Simulation summary

compound; space group; case; method; remark; result
MoSTe; Cm, monoclinic; uniaxially strained by +3% along [010]; PET-OMat-S+D3(BJ) (machine-learned potential); without LO-TO splitting; ω_max(Γ) 412 cm^-1
Ca₆ZrO₈; Fm3̄m, cubic; -; r2SCAN; -; "ρ 3.514 g cm⁻³; average nearest-neighbor distance 2.258 Å; lattice parameter along the a axis 9.542 Å; average Zr-site bond length (6 nearest neighbors) 2.113 Å"
B5P3Sb2; R3m; +3% biaxial strain in the (0001) plane; r2SCAN; -; "lattice parameter along the a axis 3.525 Å; c-axis lattice parameter 41.70 Å; ρ 4.335 g cm⁻³; average nearest-neighbor distance 2.043 Å; shortest Sb–X distance (X in the first shell) 2.193 Å; first-shell Sb bond distance (max.) 2.291 Å"
CaS₃; Aea2, orthorhombic; -; HSE06; -; directionally averaged hole effective mass (harmonic mean) 0.709 m0